Calculated properties

According to r²SCAN+D4, NbThSe2Br6 (space group C2/m) has a magnetic moment of 0.00 μ_B/atom.

According to GGA-PBE, rubidium auride (space group Cmcm) has a magnetic moment of 0.00 μ_B/atom.

At the r²SCAN+rVV10 level, Pa3TaSb5 (space group P63/mcm) shows a magnetic moment of 0.38 μ_B/atom.

According to r²SCAN, ThY2SrO6 (space group P3m1) has a magnetic moment of 0.00 μ_B/atom.

At the HSE level, TiFe2NiO6 (space group R3) shows a magnetic moment of 0.80 μ_B/atom.

At the GGA-PBE level, gadolinium manganite (space group Pnma) shows a magnetic moment of 0.60 μ_B/atom.

At the GGA-PBE level, L12 CoNi3 (space group Pm-3m) shows a magnetic moment of 0.93 μ_B/atom. Measurements on CoNi3 (Fm-3m) find a saturation moment per atom of 0.9 μB (extrapolated to 0 K and infinite field, magnetic induction).

According to r²SCAN, NaAgPb2F6 (space group R3) has a magnetic moment of 0.00 μ_B/atom.

At the r²SCAN level, Rb2HgSiS4 (space group I-42m) shows a magnetic moment of 0.00 μ_B/atom.

At the optB86b-vdW level, HT-InLi3Br6 shows a magnetic moment of 0.00 μ_B/atom.

At the r²SCAN level, SnVCo2 (space group Fm-3m) shows a magnetic moment of 0.75 μ_B/atom. Experiment gives it a saturation moment per atom of 0.3 μB (L2_1).

At the GGA-PBE level, SnCuLi2 (space group F-43m) shows a magnetic moment of 0.00 μ_B/atom.

At the r²SCAN level, IrOsHf4Ge2 (space group Amm2) shows a magnetic moment of 0.00 μ_B/atom.

According to r²SCAN, strontium iodide (space group C2/m) has a magnetic moment of 0.00 μ_B/atom.

At the GGA-PBE level, NiFe2Si6 (space group Cmmm) shows a magnetic moment of 0.00 μ_B/atom.

At the r²SCAN level, Cr2SbO3(BO3) (space group R3) shows a magnetic moment of 0.00 μ_B/atom.

According to GGA-PBE, Bi2CoTi4 (space group I4/mcm) has a magnetic moment of 0.00 μ_B/atom.

At the GGA-PBEsol level, AgCsCl2 (space group P4/mbm) shows a magnetic moment of 0.00 μ_B/atom.

At the r²SCAN level, ZnCsAsSe4 (space group I222) shows a magnetic moment of 0.00 μ_B/atom.

At the r²SCAN+rVV10 level, Li2PtBr5 (space group P-1) shows a magnetic moment of 0.00 μ_B/atom.

At the r²SCAN level, AuGd2ON (space group P3m1) shows a magnetic moment of 0.00 μ_B/atom.

At the GGA-PBE level, RuMg (space group Pm-3m) shows a magnetic moment of 0.00 μ_B/atom.

At the HSE level, Be2BaP2 (space group I4/mmm) shows a magnetic moment of 0.00 μ_B/atom.

At the r²SCAN+U level, MgCo2O3 (space group P-3m1) shows a magnetic moment of 0.00 μ_B/atom.

At the GGA-PBE level, europium(II) metasilicate (space group Pm-3m) shows a magnetic moment of 1.37 μ_B/atom.

According to GGA-PBE, rhodium monoarsenide (space group P213) has a magnetic moment of 0.00 μ_B/atom.

At the r²SCAN level, In3AgAs2S2 (space group P-4m2) shows a magnetic moment of 0.00 μ_B/atom.

At the r²SCAN level, YAu2Ga2 (space group I4/mmm) shows a magnetic moment of 0.00 μ_B/atom.

According to r²SCAN, Cr2Mn2NiO8 (space group P-1) (remark: the magnetic order is undecided) has a magnetic moment of 0.00 μ_B/atom.

At the r²SCAN+rVV10 level, Mo2RbBr7 (space group C2) shows a magnetic moment of 0.60 μ_B/atom.

According to r²SCAN, PdCaK2F6 (space group R-3) has a magnetic moment of 0.00 μ_B/atom.

At the r²SCAN+U level, MoMnCo2O6 (space group R3) (remark: the magnetic order is undecided) shows a magnetic moment of 0.00 μ_B/atom.